Calculated properties

ZrRu₂Si [No. 225] was studied in DFT-HSE06, where its computed minimum direct band gap equals 0.982 eV.

Within rSCAN, Li₂GaBS₄ [No. 82] is found to have a computed minimum direct band gap of 3.452 eV.